Simulation summary

gaseous Fe(C5H4Me)2, from the crystal with space group P21/c, 4 formula units per primitive cell by rev-vdW-DF2 → dipole moment 0.50 D, Fe-C bond length (avg.) 2.035 Å
gaseous AuCl3, name: gold trichloride by ωB97M-V without VV10//ωB97X-D3(BJ) → dipole moment 0.56 D
gaseous Hf(OSiH3)(CH3O)(MeCp)(CH3) by ωB97X-D3(BJ) → dipole moment 2.30 D
gaseous CoCl2 by PBE0-D3(BJ) → dipole moment 0.00 D, highest occupied molecular orbital eigenvalue, ε_HOMO -8.91 eV, computed E_gap (HOMO-LUMO) 5.10 eV, ZPVE 6.2 kJ mol⁻¹, molar entropy under standard conditions of pressure, 298 K 286 J/(mol K), strongest infrared absorption peak, harmonic wavenumber 517 cm⁻¹
gaseous Dy(iPr-guan)3, from the crystal with space group P-1, 2 formula units per primitive cell by rev-vdW-DF2 → dipole moment 0.03 D, harmonic wavenumber of the lowest-frequency vibrational mode 31 cm⁻¹, Dy-N bond length (avg.) 2.381 Å
isolated neutral Te–I atom pair, lowest state identified, negative values mean the iodine end is negative by scalar-relativistic r²SCAN → dipole moment at R = 0.8 Å -0.37 D, dipole moment at R = 0.9 Å 0.20 D, dipole moment at R = 1 Å 0.53 D, dipole moment at R = 1.1 Å 0.80 D, dipole moment at R = 1.2 Å 0.98 D, dipole moment at R = 1.3 Å 1.09 D
gaseous AlF3 by PBE0-D3(BJ) → dipole moment 0.00 D, highest occupied molecular orbital eigenvalue, ε_HOMO -11.77 eV, computed E_gap (HOMO-LUMO) 10.07 eV, ZPVE 20.3 kJ mol⁻¹, molar entropy under standard conditions of pressure, 298 K 278 J/(mol K), strongest infrared absorption peak, harmonic wavenumber 957 cm⁻¹
gaseous ZnMe2(SMe2) by PBE0-D3(BJ) → dipole moment 2.88 D, highest occupied molecular orbital eigenvalue, ε_HOMO -6.66 eV, computed E_gap (HOMO-LUMO) 6.27 eV, ZPVE 386.8 kJ mol⁻¹, molar entropy under standard conditions of pressure, 298 K 456 J/(mol K), strongest infrared absorption peak, harmonic wavenumber 703 cm⁻¹